Computed values

crystal & symmetry & system & functional & remark & result \\
\hline
MnFeC2O6 & #148 & B on the C site, 1/8 substitution & DFT-PBEsol & not the ground state & total spin magnetic moment of the cell 37 Bohr magnetons \\
WSeTe & - & neutral W on the Se site in a sheet, 36-atom simulation cell & DFT (r2SCAN) & - & total spin magnetic moment of the cell 2 Bohr magnetons; maximum local spin moment 1.093 Bohr magnetons \\
MgGeN2 & #156 & neutral Ge monovacancy, 36-atom supercell, +2% in-plane biaxial strain, (0001)-oriented in the ordered crystal's frame & DFT-PBE & - & total spin magnetic moment of the cell 4 Bohr magnetons; maximum local spin moment 1.376 Bohr magnetons \\
monoclinic NaNiO2 & - & neutral Na monovacancy, 36-atom simulation cell & DFT-PBE & - & total spin magnetic moment of the cell 8 Bohr magnetons; maximum local spin moment 0.719 Bohr magnetons \\
Cs2NaInF6 double perovskite & - & Ca on the Na site, 1/4 substitution & WC & doubtful & total spin magnetic moment of the cell 0.371 Bohr magnetons; maximum local spin moment 0.030 Bohr magnetons \\
B1 RbI & - & Te on the I site, 1/16 substitution & DFT-PBE & - & total spin magnetic moment of the cell 1 Bohr magnetons \\
ordered Ge0.5Si0.5O2 & #5 & N on the O site (site 2 of 5), 12.5% N doping & DFT-PBE & - & total spin magnetic moment of the cell 1 Bohr magnetons \\
GaAl2Sb3 & #156 & neutral Sb monovacancy (next to 1 Al and 3 Ga), 24-atom simulation cell & HSE06+D3(BJ) & doubtful & total spin magnetic moment of the cell 0.500 Bohr magnetons; maximum local spin moment 0.051 Bohr magnetons \\
α-BeSO4 & - & neutral Be monovacancy, 30-atom simulation cell & DFT-PBEsol & - & total spin magnetic moment of the cell 2 Bohr magnetons; maximum local spin moment 0.327 Bohr magnetons \\
Zr3SiO8 & Cmmm & neutral Zr vacancy (site 1 of 2), 24-atom cell & DFT-PBE & doubtful: the moment doesn't fit the electron count, so bands are partly filled on this k-mesh & total spin magnetic moment of the cell 1.142 Bohr magnetons; maximum local spin moment 0.140 Bohr magnetons \\
HfGeO4 & #65 & neutral Hf monovacancy, 48-atom simulation cell & DFT (r2SCAN) & - & total spin magnetic moment of the cell 4 Bohr magnetons; maximum local spin moment 0.606 Bohr magnetons \\
Sn4SiGeN8 & Pm & Al substituting for Sn (site 3 of 4), 12.5% Al & DFT-PBE & doubtful: the moment doesn't fit the electron count, so bands are partly filled on this k-mesh & total spin magnetic moment of the cell 0.698 Bohr magnetons; maximum local spin moment 0.173 Bohr magnetons \\
GeSiN2O & #8 & F on the O site (next to 2 Ge), 1/6 substitution & DFT-PBE & doubtful & total spin magnetic moment of the cell 0.926 Bohr magnetons \\
ZrTi3O8 & Pm & neutral Ti vacancy (site 2 of 3), 24-atom cell & PBEsol+U & - & total spin magnetic moment of the cell 2 Bohr magnetons \\
α-cristobalite SiO2 & - & neutral Si monovacancy, 24-atom simulation cell & DFT (r2SCAN) & - & total spin magnetic moment of the cell 4 Bohr magnetons; maximum local spin moment 0.814 Bohr magnetons \\
cristobalite-like BPO4 & - & neutral B monovacancy, 30-atom simulation cell & PW91 & - & total spin magnetic moment of the cell 3 Bohr magnetons; maximum local spin moment 0.586 Bohr magnetons \\
AgI & F-43m & Co substituting for Ag, 1 in 16 & DFT-PBE & doubtful: the moment doesn't fit the electron count, so bands are partly filled on this k-mesh & total spin magnetic moment of the cell 2.25 Bohr magnetons; maximum local spin moment 1.955 Bohr magnetons \\
ordered Si0.5Ge2.5N4 & #82 & neutral Ge monovacancy (site 2 of 2), 28-atom simulation cell & DFT-PBE & - & total spin magnetic moment of the cell 4.001 Bohr magnetons; maximum local spin moment 0.489 Bohr magnetons \\
MnO & #166 & neutral interstitial Li, 28-atom simulation cell & PBE+U & doubtful & total spin magnetic moment of the cell 0.212 Bohr magnetons; maximum local spin moment 4.591 Bohr magnetons \\
Bi2Te3 & - & Br on the Te site (3-fold site) in a sheet, 4.76% Br doping & DFT-PBEsol & doubtful & total spin magnetic moment of the cell 0.367 Bohr magnetons; maximum local spin moment 0.014 Bohr magnetons \\
NbCoPb & #44 & Fe on the Co site, 25% Fe-doped, under +3% (110) epitaxial strain & LDA (VWN) & - & total spin magnetic moment of the cell 0.938 Bohr magnetons; maximum local spin moment 0.979 Bohr magnetons \\
GaAlAsSb & P3m1 & O substituting for As (next to 4 Al), 25% O & DFT-PBEsol & doubtful & total spin magnetic moment of the cell 0.303 Bohr magnetons; maximum local spin moment 0.019 Bohr magnetons \\
ordered Sn0.2Si0.8C & #160 & N on the C site (site 3 of 5), 6.67% N doping & r²SCANh & doubtful & total spin magnetic moment of the cell 0.112 Bohr magnetons; maximum local spin moment 0.007 Bohr magnetons \\
ordered Mg0.5Zn0.5O & #166 & neutral Zn monovacancy, 28-atom simulation cell & DFT-PBEsol & doubtful: the moment doesn't fit the electron count, so bands are partly filled on this k-mesh & total spin magnetic moment of the cell 1.713 Bohr magnetons; maximum local spin moment 0.117 Bohr magnetons \\